Computed values

Ru5Mo3 [R32]; AM05 (remark: doubtful); density of states within about 0.2 eV of the Fermi level: 1.022 states/eV per atom
2H-WS₂; LDA; lowest optical phonon at the zone centre (negative if imaginary): 31.62 cm⁻¹
orthorhombic VSe [Cmcm]; PBE; largest spin moment on one atom: 2.758 μB
hcp Ti; EAM (force field) (remark: without LO-TO splitting); highest zone-center phonon frequency: 288 cm⁻¹
monoclinic ordered SnTe₁.₅S₀.₅ [Cm]; LDA; density of states within about 0.4 eV of the Fermi level: 0.448 states/eV per atom
cubic Ba₂ZrSnO₆ [Fm3̄m], at 8 GPa; PBEsol (remark: doubtful); hole mass (harmonic mean over directions): 1.148 m_e
monoclinic ordered KSn₀.₅Ge₀.₅O₂ [C2]; LDA; formation energy: -1.91 eV per atom
trigonal LaYO₃ [P3m1], at 2.5 GPa; GW (G₀W₀@PBE); theoretical band gap: 5.90 eV
monoclinic ordered Sn₀.₅Si₀.₅O₂ [C2]; PBE; volume: 17.6 Å³ per atom
Sr2HfGeO6 [Fm-3m]; r2SCAN (remark: doubtful); hole mass (harmonic mean over directions): 1.190 m_e
In3GaN4 [Pm-3m]; PBE; theoretical band gap: 0.00 eV
monoclinic CoPtGeSi [Pm]; MACE-MPA-0 (machine-learned potential); volume: 14.2 Å³ per atom
trigonal ZrTaNb₄N₆ [P3m1], at 15 GPa; PBE; density of states within about 0.4 eV of the Fermi level: 0.423 states/eV per atom
rhombohedral ordered In₀.₄Ga₀.₂Al₀.₄N [R3m], +2.4% biaxial strain in the (0001) plane; PBEsol; lattice constant a: 3.355 Å; lattice constant c: 40.12 Å; density: 5.391 g/cm³; mean distance to the nearest neighbour: 1.958 Å; shortest distance from Al to its first shell of neighbours: 1.867 Å; longest distance from Al to its first shell of neighbours: 2.009 Å
cinnabar-type HgTe, +2.25% biaxial strain in the (0001) plane, other dimensions held; PBE+D3; theoretical band gap: 0.20 eV [lab value: unstrained HgTe (phase not stated): band gap 0.0 eV (zero-gap material)]
Sn2MgIn [Fm-3m]; PBEsol (remark: doubtful: it includes the strain energy of another functional's geometry); formation energy: -0.01 eV per atom
orthorhombic ordered In₀.₅Al₀.₅As₀.₂₅P₀.₂₅Sb₀.₅ [Pmm2], -1.5% uniaxial strain along [100]; PBE; longest distance from In to its first shell of neighbours: 2.800 Å; mean transverse strain: 0.414 %
RuGe [Pm-3m]; PBE; formation energy: -0.23 eV per atom
ordered W₀.₇₅Mo₀.₂₅S₁.₇₅Te₀.₂₅, freestanding sheet, -2.4% biaxial strain in its plane; PW91 (remark: doubtful); electron affinity: 3.54 eV
trigonal Ga₂AlAsSb₂ [P3m1]; r2SCAN (remark: without LO-TO splitting); highest zone-center phonon frequency: 324 cm⁻¹
cubic PtIn₂ [Fm3̄m], -1% biaxial strain in the (001) plane; r2SCAN (remark: without LO-TO splitting); highest zone-center phonon frequency: 142 cm⁻¹
cubic NiH [Fm3̄m]; r2SCAN; mean Fermi velocity: 4.454 10⁵ m/s
trigonal Co₅PdNi₄ [P3m1]; PBEsol; lattice constant a: 2.503 Å; lattice constant c: 20.09 Å; density: 9.688 g/cm³; mean distance to the nearest neighbour: 2.433 Å; shortest distance from Ni to its first shell of neighbours: 2.419 Å; longest distance from Ni to its first shell of neighbours: 2.648 Å
K3VB2O6 [Pnnm]; PBE+U; formation energy: -2.46 eV per atom
BiGaO3 [R-3]; SevenNet-0+D3(BJ) (machine-learned potential) (remark: doubtful: it relaxed to a cell whose proportions differ from the given one's by over 8%); lowest optical phonon at the zone centre (negative if imaginary): 97.74 cm⁻¹
rhombohedral ordered Ga₀.₅Al₀.₅N [R3m], on the lattice of InAlN2; PET-OMAD-S (machine-learned potential); shear modulus (Hill average): 91.57 GPa; Young's modulus (Hill average): 203.2 GPa; elastic constant C11: 231.2 GPa; elastic constant C12: 30.70 GPa; elastic constant C13: 8.45 GPa; elastic constant C33: 224.7 GPa
rhombohedral ordered Cd₀.₅Zn₀.₅O [R3̄m]; LDA; formation energy: -1.30 eV per atom
monoclinic ordered In₀.₅Al₀.₅P₀.₅As₀.₅ [Pm], on the lattice of InAlPSb; LDA; mean electron effective mass: 0.04 electron masses
monoclinic Ta₂Nb₅C₇ [C2/m], C2/m order with 33% unlike pairs; PBE; formation energy: -0.64 eV per atom
TaVSe5 [Pm]; PBE; mean distance from the Se site to its first shell of neighbours: 2.513 Å
CuPt-ordered InGaAs2 [R3m], +0.8% biaxial strain in the (0001) plane; PET-OMat-S (machine-learned potential); volume: 27.1 Å³ per atom
GaAlSb2 [P3m1], -1.5% uniaxial strain along [11-20]; PBE+D3; hole mass (harmonic mean over directions): 0.101 m_e